CdTe, native Te interstitial (Te_{i}), charge state +2; r²SCAN (remark: such values missed their lab check, which had only other elements; metastable, as the same atoms form a lower defect); Te 3d initial-state CLS (binding-energy scale, perfect-crystal reference) of one atom at a distance of 5.3 Å from the defect centre 0.58 eV; Cd 3d initial-state CLS (binding-energy scale, perfect-crystal reference) of one atom at a distance of 5.5 Å from the defect centre 0.60 eV